| Compound | Space group | System | Method | Remark | Result |
|---|---|---|---|---|---|
| H-saturated Si(110) (one H bonded to each top Si atom) after 2.4 HF per nm² have been adsorbed | - | in-plane supercell area: 1.25 nm2 | r2SCAN+rVV10 | a rebuilt layer, which a real surface needn't reach | mean QTAIM (Bader) atomic charge of added F bonded to 1 Si -0.87 e; mean length of the F-Si bonds formed by added F with Si coordination number 1 1.582 angstrom |
| SiH3OC(CF3)(CHC(CF3)(O)) surface species on Ir(211) | - | - | detailed balance with unit sticking on optB88-vdW//rev-vdW-DF2 | the same calculation in rev-vdW-DF2 missed its lab check on binding energies; some starts fell apart, so it may be short-lived | log10(k_des/s⁻¹) at 200 °C -9.1; log10(k_des/s⁻¹) at 300 °C -4.1; log10(k_des/s⁻¹) at 400 °C -0.7 |
| hydroxylated alpha-phase Al2O3 (0001) with 15.3 × 10¹⁴ bridging OH groups per cm² | - | Al atom (in CH4Al; bonded to H and C, and to 2 O of the surface) of reacted AlMe (turned into CH4Al (with H from the slab, on O)), θ = 0.73 nm⁻² | r2SCAN ΔSCF on r2SCAN+rVV10 geometries | not checked against measurements; other products may be lower | core-level Al 2p3/2 binding-energy shift (relative to Al bonded to C in gaseous AlMe) -3.34 eV; initial-state part of the Al 2p3/2 shift (relative to Al bonded to C in gaseous AlMe) -1.87 eV; final-state (screening) part of the Al 2p3/2 shift (relative to Al bonded to C in gaseous AlMe) -1.47 eV |
| wurtzite CdSe | P63mc | Ru on Cd's site | DD-RSH-CAM | spin-orbit coupling matters here, and is left out; less sure for a partly filled d or f shell | (+/0) donor level above the valence band 0.71 eV; (+/0) donor level below the conduction band 1.39 eV |
| TaRuP | Pnma, no. 62 | r2SCAN-optimized geometry with lattice parameters b < a < c | LAK | - | ballistic conductance per unit area across the (001) plane 0.136 ×10¹⁵ S/m²; ballistic conductance per unit area across the (100) plane 0.195 ×10¹⁵ S/m²; ballistic conductance per unit area across the (010) plane 0.206 ×10¹⁵ S/m²; ballistic conductance per unit area across the (110) plane 0.206 ×10¹⁵ S/m²; ballistic conductance per unit area across the (101) plane 0.178 ×10¹⁵ S/m²; ballistic conductance per unit area across the (011) plane 0.197 ×10¹⁵ S/m² |
| amorphous phase of In-Ga-Zn-O with 1:2:1 cation stoichiometry | - | Ga atom (bonded to 4 O; 3.68 Å from the defect) at interstitial H (charge +1; as a hydroxyl; nearest metals Zn at 2.4 Å, Zn at 2.5 Å, Zn at 2.7 Å, Ga at 3.1 Å and Ga at 3.1 Å) | HSE06 on r2SCAN geometries | such values missed their lab check; a learned potential made the glass | nuclear quadrupole coupling constant C_Q of ⁷¹Ga 9.5 MHz |
| SmAlO3 perovskite | - | fully relaxed Pnma, axes a_pc ≤ b_pc ≤ c_pc, single-domain response at 0 K and constant strain | DFT-LDA | not checked against measurements | dielectric constant along c between fields of ±1 MV/cm 18.9; field-induced polarization at 1 MV/cm along the c axis 1.59 μC cm⁻²; stored energy density U under an electric field of 1 MV/cm along c 0.79 J/cm³ |
| gas-phase dissociation As(tBu)Cl2⁺ → AsCl2 + tBu⁺ | - | - | ωB97M-V//ωB97X-D3(BJ) | not checked against measurements | reaction energy for dissociation at 0 K 0.29 eV |
| 3C-SiC (F-43m) at a substitutional Ga doping level of 7.6×10²⁰/cm³ (1.56% of C sites) | - | periodic neutral impurities, r2SCAN lattice of the undoped host, spin-orbit coupling neglected | LAK on r2SCAN geometries | not checked against measurements | hole–dopant scattering potential (rms matrix element × cell volume) for states 0.62 Å⁻¹ apart and 0.14 eV from the band edge 25 eV Å³ |
| dried non-crystalline SiO2 with strained, surface-exposed Si and free OH at an areal density of 1.4 nm⁻² | - | F atom (in C4F6; bonded to C; F-C 1.31 Å; one of 2 alike) of reacted hexafluorobutadiene (inserted into a surface Si-O bond), θ = 0.69 nm⁻² | r2SCAN ΔSCF on r2SCAN+rVV10 geometries | not checked against measurements; one small patch, and a learned potential made the glass; the surface is metastable, as it has a lower form; other products may be lower | F 1s XPS chemical shift with respect to the F atom of gas-phase C4F6 that is bound to C and lies 1.31 Å from its non-hydrogen neighbour -0.61 eV; initial-state part of the F 1s shift (relative to F bonded to C in gaseous C4F6, 1.31 Å from its heavy neighbour) -0.10 eV; final-state (screening) part of the F 1s shift (relative to F bonded to C in gaseous C4F6, 1.31 Å from its heavy neighbour) -0.51 eV |
| gas-phase dissociation i-C3F7OCH3⁺ → CF3CF(O)CF3 + CH3⁺ | - | parent molecule: heptafluoroisopropyl methyl ether | ωB97M-V//ωB97X-D3(BJ) | not checked against measurements | reaction energy for dissociation at 0 K 2.58 eV |
| the gas-phase reaction CF2O → CFO + F | - | - | r2SCAN+rVV10//PBE0-D3(BJ) | - | ΔH_rxn at 298 K 505.2 kJ mol⁻¹ |
| wurtzite Al0.67Sc0.33N with P on 8.33% of the anion sites | - | stress-free, one quasi-random Al32Sc16P4N44 cell, uniform polarization reversal through the layered hexagonal structure | HSE06 on r2SCAN+rVV10 geometries | - | calculated band gap (at the transition state) 1.8 eV |
| non-crystalline SiCN hydrogenated to 39 at.% H (cell formula Si36N22C28H54) | - | one NH3 molecule, transition structure at the bottleneck site of one cell, centred 1.38 Å from the nearest atom of the original gas-free glass, encircled by 12 Si, 5 C and 7 N ring atoms, nearest contact hydrogen to hydrogen at 1.83 Å | r2SCAN+rVV10 | the glass is a bond-switching model; a lower path may be missing | highest harmonic vibrational wavenumber of the guest in the rigid glass 3610 1/cm; ω_harm of the guest (2nd highest mode, fixed host) 3580 1/cm; 3rd largest harmonic wavenumber of the guest species with the host immobilized 3460 1/cm; ω_harm of the guest (4th highest mode, fixed host) 1670 1/cm; ω_harm of the guest (5th highest mode, fixed host) 1630 1/cm; ω_harm of the guest (6th highest mode, fixed host) 1090 1/cm |
| dissociation of RuO(Me-amd)* into Ru(Me-amd)* and O* on the Ru(10-11) surface | - | Me-amd: N,N'-dimethylacetamidinate | rev-vdW-DF2 | this method missed its lab check | activation energy from the adsorbed reactant 0.33 eV |
| CoSi2 | Fm-3m, no. 225 | fluorite lattice, pulled along [221], free to deform laterally and in shear | r²SCAN | - | volume strain ε_V in tension at ε = 1% 0.4 %; volume strain ε_V in tension at ε = 2.5% 1.1 %; volume strain ε_V in tension at ε = 5% 2.2 %; volume strain ε_V in tension at ε = 7.5% 3.1 %; volume strain ε_V in tension at ε = 8.8% 3.4 %; volume strain ε_V in tension at ε = 10% 3.7 % |
| Au(111)/w-Al0.67Sc0.33N(0001)/Au(111) capacitor in short circuit | - | single-domain ordered-alloy slab with 8 cation planes, minority cations forming zigzag chains, fcc gold strained to fit the slab, atomically abrupt interfaces | self-consistent HSE06 on r2SCAN+rVV10 geometries | not checked against measurements; an electrode reconstructed; a hybrid is unreliable in the metal | out-of-plane electric field E_z inside the film (negative if antiparallel to P) -4.6 MV/cm |
| HfO2(001) (monoclinic, aminated, 3.8 bridging NH2 + 3.8 bridging OH per nm²) | - | Hf atom (in Cl3Hf; bonded to 3 Cl, and to N and 2 O of the surface) of the adsorbed product of the step N-H* + HfCl4 → N-HfCl3* + HCl, θ = 0.95 nm⁻² | r2SCAN ΔSCF on r2SCAN+rVV10 geometries | not checked against measurements; the surface is metastable, as it has a lower form; the product may have lower forms; less sure for a transition metal in a compound | shift in Hf 4f7/2 core ionisation energy relative to hafnium attached to 4 Cl in HfCl4 gas -3.31 eV; Hf 4f7/2 CLS in the initial-state approximation, relative to Hf bonded to 4 Cl in an isolated HfCl4 molecule -2.09 eV; electronic relaxation part of the hafnium 4f7/2 XPS shift, referenced to Hf attached to 4 Cl in HfCl4 vapour -1.22 eV |
| SiBrI2 adsorbed on the TiSi2 (131) facet terminated by silicon and titanium (C54 structure, a axis shortest, c axis longest) | - | - | r2SCAN+rVV10//rev-vdW-DF2 | the same calculation in rev-vdW-DF2 missed its lab check; some starts fell apart, so it may be short-lived | formation energy referenced to gas-phase HBr, SiH4, HI and H2 -4.86 eV |
| SiF4 on clean monoclinic ZrO2(-111) | - | molecularly adsorbed at 0.75 per nm² | r2SCAN+rVV10 in VASP | not checked against measurements; at best metastable, as a reacted form is lower in r2SCAN+rVV10 | E_ads (negative for stable adsorption) -2.01 eV |
| interstitial N at the coincidence interface of B20 CoSi(001) with N-terminated TiN(111) | - | A = 1.15 nm² per solute, coincidence lattice of 6:15 surface meshes, azimuthal rotation 0°, TiN strained by 1.5% and -2.4% | r²SCAN | this method missed its lab check; an idealized interface, with no sites tried inside the TiN; may not be fully relaxed; the host has moments that may be an artifact; the interface was relaxed in a higher electronic state | ΔW_sep per solute atom (Rice-Wang), solute on the TiN fracture surface, negative for embrittlement 0.88 eV; solute-induced change in the work of separation per unit area, with the solute left on the TiN fracture surface 0.12 J m⁻² |
| BHI(a) → BH(a) + I(a) on the Mo(321) facet | - | - | rev-vdW-DF2 | - | B-I bond length in the transition state (breaking bond) 2.55 angstrom; imaginary frequency of the transition state (magnitude, rigid slab) 57 1/cm; net adsorbate charge at the transition state from Bader analysis -0.88 e; ΔE_ZPE‡ for the forward reaction -0.02 eV |
| low-density amorphous InGaZnO4 (4.75 g/cm³) | - | In atom (bonded to 6 O at 2.11 to 2.30 Å), sample 2, generated by quenching, no defect introduced | r2SCAN with semicore states | such values missed their lab check, which had only other elements; a learned potential made the glass | C_Q(¹¹⁵In) 234 MHz |
| gaseous ZrCp2Cl2 | - | - | PBE0-D3(BJ) | - | shortest Zr-C distance from centre to ligand 2.494 angstrom; r_max(Zr–C) between the central atom and its ligands 2.534 angstrom; Zr-L bond length (L = Cl donor atom, central Zr) 2.417 angstrom; IAO charge on the central Zr 1.25 e; Bader atomic charge at the Zr centre 2.18 e |